Simulation summary

BaPt4Cd [F-43m], +2% biaxial strain in the (001) plane by r²SCAN → density of states within about 0.2 eV of the Fermi level 0.715 states/eV per atom, energy relative to the unstrained cell 7.614 meV/atom, mean in-plane stress, positive in tension 2.961 GPa
Hf2Au3Ag [P4mm] by LDA → density of states within about 0.2 eV of the Fermi level 0.493 states/eV per atom